At the HISS level, MgLiAgTiSe4 (space group I-4) shows a hole effective mass (harmonic mean over directions) of 1.139 mₑ, a shear modulus (VRH average) of 12.45 GPa, a VRH Young's modulus of 33.95 GPa, an elastic constant C11 of 54.70 GPa, an elastic constant C12 of 34.45 GPa and an elastic constant C13 of 35.96 GPa.
At the optB88-vdW level, PtPbF6 (space group R-3) shows a hole effective mass (harmonic mean over directions) of 1.955 mₑ.
At the PBEsol level, cubic Ce1 O8 Sn3 (space group Pm-3m) shows a hole effective mass (harmonic mean over directions) of 1.564 mₑ and a maximum zone-centre vibrational frequency of the computational cell of 641.2 cm^-1.
At the SOGGA11 level, Cs2Sn2PSb (space group P3m1) shows a hole effective mass (harmonic mean over directions) of 0.205 mₑ, a shear modulus (VRH average) of 10.54 GPa, a VRH Young's modulus of 25.82 GPa, an elastic constant C11 of 31.19 GPa and an elastic constant C12 of 8.99 GPa.
At the r2SCAN level, orthorhombic Ba2 Bi2 Cd1 (space group Cmc21) shows a hole effective mass (harmonic mean over directions) of 0.162 mₑ and a maximum zone-centre vibrational frequency of the computational cell of 114.1 cm^-1.
At the r2SCAN level, NaGaSe2 (space group I-42d) shows a hole effective mass (harmonic mean over directions) of 0.533 mₑ.
According to vdW-DF-C09, monoclinic Br1 Cl2 O1 Sb1 (space group C2/m) (remark: doubtful) has a hole effective mass (harmonic mean over directions) of 1.628 mₑ.
At the AM05 level, triclinic La2 Na1 O2 S4 Ta1 (space group P1) shows a hole effective mass (harmonic mean over directions) of 0.825 mₑ.
At the PBEsol level, cubic CsLiSO4 (lithium caesium sulphate) (space group F-43m) (remark: doubtful) shows a hole effective mass (harmonic mean over directions) of 2.788 mₑ.
According to LDA, rhombohedral Al1 As4 Ga4 P1 (space group R3m) has a hole effective mass (harmonic mean over directions) of 0.105 mₑ.
At the OFR2 level, trigonal Se1 Te2 Zn3 (space group P3m1) shows a hole effective mass (harmonic mean over directions) of 0.226 mₑ.
According to GLLB-SC, cubic Mg3 Se4 Zn1 (space group P-43m) has a hole effective mass (harmonic mean over directions) of 0.531 mₑ.
At the PBEsol+D3(BJ) level, Cs3RbSe2 (space group P-4m2) shows a hole effective mass (harmonic mean over directions) of 1.684 mₑ.
According to rVV10, rhombohedral Ca1 O6 S2 (space group R3) (remark: doubtful) has a hole effective mass (harmonic mean over directions) of 1.986 mₑ.
According to HSE06, monoclinic Ca1 Cd1 Cl1 I1 O2 Pb1 (space group Cm) has a hole effective mass (harmonic mean over directions) of 1.058 mₑ.
According to r2SCAN, orthorhombic Ag1 Al3 Sc2 Se8 (space group Imm2) has a hole effective mass (harmonic mean over directions) of 0.444 mₑ, a maximum zone-centre vibrational frequency of the computational cell of 353.2 cm^-1 and an enthalpy of mixing ΔH_mix from the F-43m end members Sc5AgSe8 and Al5AgSe8 of 12.08 meV/atom.